Computed values

We ran r2SCAN on r2SCAN+rVV10 geometries on a surface O atom (bonded to Zn and Ga, and to Zr of the adsorbate; 0.6 Å below the adsorbate-free surface's top heavy atom) beside reacted Zr(NMe2)4 (turned into C8H25N4Zr (with H from the slab, on Ga and O)) on amorphous InGaZnO₄ with a surface OH density of 6.9 nm⁻² (adsorption density 0.86 nm⁻²) (remark: one small patch, and a learned potential made the glass; the surface is metastable, as it has a lower form; other products may be lower) and found that its Bader effective charge of oxygen in the ground state is -1.29 e and its Bader charge on O in the core-hole state, including the charge of the hole is -0.80 e. When polar orthorhombic (Pca21) ZrO₂ with Y on 6.25% of the cation sites and compensating vacancies on 1.56% of the O sites (in-plane cell vectors of the polar phase's (001) plane scaled by +2% biaxial strain, own orientation of lowest energy, one special quasi-random Zr₃₀Y₂O₆₃ cell) is calculated with r2SCAN+rVV10, the cell volume per cation is 34.98 Å³ and the σin-plane, mean (+ tensile, − compressive) is 5.6 GPa. When a vacancy of Al in theta-Al2O3 (C2/m) (charge +1, spin 1, on the Al site with 4 O at a mean 1.77 Å, about C1 symmetry, nucleus: Al with 6 O at 1.84 to 2.00 Å, 1.89 Å from the atom with the most spin, mean of 2 alike) is calculated with HSE (remark: the state is in doubt; the isotropic part lacks core polarization), the aluminum-27 A-tensor principal value closest to zero is -10.9 MHz, the intermediate-magnitude principal value of the ²⁷Al hyperfine tensor is -12.6 MHz and the aluminum-27 A-tensor principal value with the largest magnitude is -12.7 MHz. We ran r2SCAN+rVV10 on a free-standing (011) film of 8 cation layers cut from polar orthorhombic (Pca21) ZrO2 (polar axis c, with 1 × (O replaced by N on the positive face and O replaced by F on the negative face) per 38 Å² cell) (remark: not checked against measurements) and found that its average nearest-neighbour bond length in cation plane 7 starting from the polarisation's positive face is 2.149 Å and its average nearest-neighbour bond length in cation plane 8 starting from the polarisation's positive face is 2.087 Å. When bond scission in a free W(OH)₃ molecule to form W(OH)₂ and OH is calculated with ωB97M-V//ωB97X-D3(BJ) (remark: not checked against measurements; a ground state's spin is unsure), the bond dissociation energy (BDE) at 0 K is 4.08 eV. We ran PBEsol on HSE06 geometries on interstitial F next to interstitial H in monoclinic HfO2 (P21/c) (charge -1, spin 1/2, about C1 symmetry, nucleus: Hf with 7 O at 2.08 to 2.27 Å and 1 H at 2.42 Å, with the most spin) (remark: hardly checked against measurements for such a metal; this charge is never the stable one; the orbital term is left out, and may be large; the isotropic part lacks core polarization) and found that its ¹⁷⁷Hf Fermi contact hyperfine interaction is 2.57 MHz and its b(¹⁷⁷Hf) in A∥ = a + 2b is 5.75 MHz. When one Bi atom on free-standing monolayer 1H-MoS2 with three empty S columns about one ring is calculated with HSE06+rVV10 on r2SCAN+rVV10 geometries (remark: the same calculation in r2SCAN+rVV10 missed its lab check), the binding strength at the deepest site, measured from the isolated atom (positive if bound) is 4.31 eV, the relative energy of the permeation transition state (reference: isolated atom) is -2.96 eV, the energy change from an adatom on the pristine sheet to the most stable site is -3.94 eV and the transition-state energy for passing through the sheet, relative to an adatom on the pristine sheet is -2.59 eV. When S on C's site in C (Fd-3m) (charge +2, no free-carrier scattering, 1e20 defects/cm³) is calculated with PBEsol (partly with r2SCAN force constants) + T-matrix and Boltzmann transport (remark: the same calculation in r2SCAN missed its lab check on dopants that give free carriers; from a small supercell, whose images affect the defect strongly), the LTC at 300 K with the defect modelled solely by its mass difference ΔM is 962 W/(m·K) and the lattice thermal conductivity at 300 K with defect scattering from force-constant changes only is 1590 W/(m·K). When HfCl₄ on the Co(0001) surface covered by one monolayer of H occupying fcc threefold hollows (adsorbed without dissociation, 1.19/nm²) is calculated with rev-vdW-DF2 (remark: not checked against measurements), the Ead (negative values indicate attraction to the surface) is -0.41 eV. We ran PBE0-D3(BJ)//ωB97X-D3(BJ) on the gas-phase electron–ReH₄ collision process yielding the ReH₃⁺ fragment ion, a neutral H atom and 2 free electrons (remark: not checked against measurements) and found that its thermochemical onset at 0 K is 10.41 eV. We ran r2SCAN + a Boltzmann-Landauer line model on a polycrystalline C11b WSi2 interconnect line with a 1 nm nonconducting liner (trench twice as deep as wide, 295 K, diffuse walls, grain length a third of the conductor's width) (remark: not checked against measurements; some of the line model's inputs missed their lab checks; the grain boundaries' resistance may depend on the cell; the grain boundaries' resistance may not be converged; another form of a grain boundary would change it) and found that its linear resistance (R per unit length) of the line in a 12 nm wide trench is 25900 Ω/μm. We ran PBEsol + a Boltzmann size-effect model on θ-tantalum mononitride (single-crystalline, specularity parameter p = 0, average over crystal orientations) (remark: not checked against measurements; its bulk resistivity comes from a calculation that missed its lab check) and found that its line resistivity at 295 K (5 nm CD, aspect ratio 1) is 409 μΩ-cm, its line resistivity at 295 K (10 nm CD, aspect ratio 1) is 224 μΩ-cm, its line resistivity at 295 K (20 nm CD, aspect ratio 1) is 129 μΩ-cm and its line resistivity at 295 K (50 nm CD, aspect ratio 1) is 69.7 μΩ-cm.